DFT results

transition-state theory on RPBE//r²SCAN+rVV10 predicts that the reaction BH3(g) → BH2* + H* (dissociative adsorption; BH2 goes to the Ge atom and H to the Sn atom) at neighbouring atoms of two dimers in one row (bare Ge and bare Sn) on adsorbate-free Ge(001)-(2×1) (2.56 nm² surface cell) (remark: r2SCAN+rVV10 missed its lab check on barriers; a higher saddle may lie on the way) has a common logarithm of the barrier-crossing frequency per free site, in s⁻¹, from the gas at 1 Torr and 300 °C of 1.1, a common logarithm of the barrier-crossing frequency per free site, in s⁻¹, from the gas at 1 Torr and 400 °C of 1.3, a common logarithm of the barrier-crossing frequency per free site, in s⁻¹, from the gas at 1 Torr and 500 °C of 1.5, a log10 of the rate coefficient in s⁻¹ for crossing the barrier out of the adsorbed state at 300 °C of 4.8, a log10 of the rate coefficient in s⁻¹ for crossing the barrier out of the adsorbed state at 400 °C of 6.1 and a log10 of the rate coefficient in s⁻¹ for crossing the barrier out of the adsorbed state at 500 °C of 7.0.